Within PET-OMAD-S (machine-learned potential), Hg5S4Se [I-4] is found to have an elastic constant C44 of 22.47 GPa, a Poisson's ratio (Hill average) of 0.383, a longitudinal speed of sound in a polycrystal of 3.104 km/s, a transverse speed of sound in a polycrystal of 1.353 km/s and an elastic Debye temperature of 153.6 K.